Calculated properties

Formula, Symmetry, Case, Theory, Remark, Calculated smallest direct gap [eV]
Rb2MgHF3, -, "(100) film, ~10 Å thick ({100} of the parent tetragonal lattice), outermost Rb replaced by K", WC, "doubtful: the pseudopotential, basis or grid may have caused an error", 4.521
YScCSe (11-20) surface, R3m, film thickness 5.4 Å, HISS, -, 1.411
Al5P4Sb, I-4, "(100) surface, 8.8 Å film", PBEsol, -, 0.707
Cd3Se2Te (010) surface, Imm2, film thickness 13.2 Å, r²SCAN, -, 1.380
La2Pd2O5, P42/m, -, HSE06, -, 3.006
CdGeN2, Pna21, -, HSE06, -, 2.297
SrS, -, "(001) film, t ≈ 15 Å, outermost Sr atoms replaced with Cd", HSEsol, -, 1.889
Li2PbO3 (010) surface, C2/c, film thickness 13.9 Å, TASK, -, 2.239